Within DFT (r2SCAN), an O atom (neighbours Ga at 1.86 Å (which has 4 O), In at 2.04 Å (5 O), In at 2.12 Å (4 O); 2.6 Å from the defect) at an O vacancy holding one H (charge 0; as H on metal; the missing O was bonded to 2 In and 1 Ga; nearest metals Ga at 1.7 Å, In at 2.7 Å, Zn at 3.3 Å, Ga at 3.3 Å and In at 3.4 Å) in low-density a-InGaZnO4 model with ρ = 4.75 g·cm⁻³ (remark: not checked against measurements; a learned potential made the glass) is found to have an isotropic ¹⁷O hyperfine coupling of -51.3 MHz, a principal ¹⁷O hyperfine value (smallest in size) of -41.2 MHz, a principal ¹⁷O hyperfine value (middle in size) of -41.5 MHz and a principal ¹⁷O hyperfine value (largest in size) of -71.4 MHz.